DFT results

OH-terminated amorphous HfO2 (6.7 OH nm⁻²), reaction O-[C4H12NSi]* + HfCp2Cl2 → O-Hf(C5H5)2Cl* + [C4H12NSi]Cl (HfCp2Cl2 = dichlorobis(cyclopentadienyl)hafnium) at a full inhibitor layer of bis(dimethylamino)dimethylsilane (bound by SiMe2(NMe2)2 + H* → SiC4H12N* + C2H7N; 1.7 per nm²), less one molecule per cell,, 1.19 nm² cell by ωB97M-V//r2SCAN+rVV10 (remark: not checked against measurements; an unconfirmed saddle; one patch of a glass that a learned potential made) => transition-state level, with the zero of energy at the separated reactants 0.94 eV, activation barrier relative to the adsorbed state 2.40 eV